Simulation summary

ThSi2-type YSi2 (I41/amd), +3% uniaxial strain along [100], other dimensions held / r²SCAN (remark: without LO-TO splitting) / ω<sub>max</sub>(Γ) 399 cm-1
SrWO4 (I41/a), on the lattice of BaWO4 / mBJ / calculated E<sub>g</sub>^dir 5.565 eV
Sc<sub>4</sub>Au<sub>3</sub>In (R-3m), at p = 3 GPa / r²SCAN (remark: without LO-TO splitting) / ω<sub>max</sub>(Γ) 230 cm-1
Ti<sub>2</sub>W<sub>2</sub>CN (Imm2) / SG4 / density of electronic states g(E) within roughly 0.2 eV on either side of the Fermi level 0.647 states/eV per atom
PbSnSeTe (P21/m) / DFT-LDA (remark: doubtful: differences from other cells or methods may come from unequal k-meshes, smearings or other settings) / ω<sub>max</sub>(Γ) of the simulation cell 125.6 cm-1
Ti<sub>3</sub>HfAl<sub>8</sub> (P3m1) / r2SCAN+SOC / density of electronic states g(E) within roughly 0.4 eV on either side of the Fermi level 0.409 states/eV per atom
Ta<sub>3</sub>W<sub>2</sub>Co (P4/mmm) / HSE / density of electronic states g(E) within roughly 0.2 eV on either side of the Fermi level 0.522 states/eV per atom / G<sub>H</sub> 79.76 GPa / VRH Young's modulus 216.3 GPa / elastic stiffness constant C<sub>11</sub> 388.7 GPa / elastic stiffness constant C<sub>12</sub> 217.6 GPa / elastic stiffness constant C<sub>13</sub> 152.3 GPa
TaCr<sub>2</sub>Mn (F-43m), under biaxial strain of +2.4% in the (111) plane / N12 / lowest zone-center optical phonon frequency (negative if imaginary) 224.6 cm-1
BaLuPd<sub>2</sub>P<sub>2</sub> (C2/m) / r2SCAN+SOC / density of electronic states g(E) within roughly 0.4 eV on either side of the Fermi level 0.301 states/eV per atom
W<sub>3</sub>Mo<sub>5</sub> (Im-3m) / r²SCAN / calculated energy band gap 0.00 eV
Hg<sub>3</sub>MoN<sub>4</sub> (Pmn2<sub>1</sub>) / r²SCAN / m<sub>e</sub>* 1.21 m_0
Cs<sub>2</sub>LiRhCl<sub>6</sub> (P-3m1) / vdW-DF3-opt2 / volume per atom 25.9 A^3/atom
Mg2HfTiN4 (P2/m) / N12 / Θ<sub>D</sub> (elastic) 720.9 K
Sc<sub>2</sub>CAs (P6<sub>3</sub>/mmc) / r²SCAN / volume per atom 16.3 A^3/atom
AgAu2Cu5 (Cmmm) / HISS / calculated energy band gap 0.00 eV
EuOH (R-3m) / r²SCAN / lowest zone-center optical phonon frequency (negative if imaginary) 101.9 cm-1
LiIn<sub>2</sub>SbTe<sub>2</sub> (I-4m2), under biaxial strain of +1.5% in the (110) plane / HSE / a-axis lattice constant 4.560 angstrom / c-axis lattice parameter 19.77 angstrom / D<sub>calc</sub> 4.960 g cm⁻³ / average nearest-neighbor distance 2.802 angstrom / shortest Li–neighbor distance in the first coordination shell 2.783 angstrom / distance from lithium to the furthest atom in its first coordination sphere 2.783 angstrom
AgCuHgPbSe<sub>4</sub> (I-4) / GGA-PBEsol / formation energy -0.16 eV/atom
SiSSe (I2<sub>1</sub>2<sub>1</sub>2<sub>1</sub>) / HSE / calculated E<sub>g</sub>^dir 3.571 eV
Sr<sub>2</sub>LaNbO<sub>6</sub> (R-3) / r²SCAN / volume per atom 15.2 A^3/atom
InB3N4 (P-43m), +1% biaxial strain in the (111) plane / GFN1-xTB (tight binding) / strain energy 2.407 meV atom⁻¹ / direction-averaged in-plane stress σ<sub>ip</sub> (positive for tension) 4.713 GPa
GeSnTeSe (Cm) / SevenNet-0 (machine-learned potential) (remark: doubtful: it relaxed to a cell whose proportions differ from the given one's by over 8%) / G<sub>H</sub> 5.82 GPa / VRH Young's modulus 15.97 GPa / ω<sub>max</sub>(Γ) of the simulation cell 169.5 cm-1 / ν<sub>VRH</sub> 0.372 / aggregate compressional wave velocity V<sub>P</sub> 2.249 km/s / transverse wave speed c<sub>T</sub> in a polycrystalline solid 1.016 km/s
NaCdP (P-6m2) / GGA-PBEsol / density of electronic states g(E) within roughly 0.2 eV on either side of the Fermi level 0.040 states/eV per atom / G<sub>H</sub> 10.83 GPa / VRH Young's modulus 29.60 GPa / elastic stiffness constant C<sub>11</sub> 106.5 GPa / elastic stiffness constant C<sub>12</sub> 68.38 GPa / elastic stiffness constant C<sub>13</sub> 4.54 GPa
TiZrSb (I4/mmm) / PET-OMat-S (machine-learned potential) / ω<sub>max</sub>(Γ) of the simulation cell 247.2 cm-1
MoSi2 (Cmcm) / GGA-PBEsol / density of electronic states g(E) within roughly 0.2 eV on either side of the Fermi level 0.388 states/eV per atom
Hf<sub>2</sub>In<sub>2</sub>N (R-3m), at p = 4 GPa / GGA-PBEsol (remark: without LO-TO splitting) / ω<sub>max</sub>(Γ) 561 cm-1
Ag<sub>3</sub>InGa<sub>2</sub>Te<sub>6</sub> (C2) / r²SCAN / volume per atom 31.8 A^3/atom
Ti<sub>2</sub>Ag (I4/mmm) / BEEF-vdW / density of electronic states g(E) within roughly 0.2 eV on either side of the Fermi level 0.814 states/eV per atom / mean magnitude of the group velocity on the Fermi surface 3.029 10⁵ m/s
InGa<sub>5</sub>Al<sub>2</sub>P<sub>8</sub> (R3m) / r²SCAN / volume per atom 21.0 A^3/atom
Sn<sub>4</sub>TiS<sub>4</sub>Se<sub>6</sub> (P3m1), under biaxial strain of +1.5% in the (0001) plane / DFT-LDA / volume per atom 23.2 A^3/atom
Mg<sub>5</sub>SSe<sub>4</sub> (I4/mmm), under biaxial strain of +0.75% in the (001) plane / evGW@r2SCAN / calculated E<sub>g</sub>^dir 3.640 eV
GdCuO<sub>2</sub> (P6<sub>3</sub>/mmc), at p = 4.5 GPa / HSE / volume per atom 15.5 A^3/atom